Calculated properties

According to r2SCAN, TaVNi6 in P21/m (2 + 2 superlattice) has a mean distance from Ta to its 12 nearest neighbours of 2.560 Å and a mean distance from V to its 12 nearest neighbours of 2.519 Å.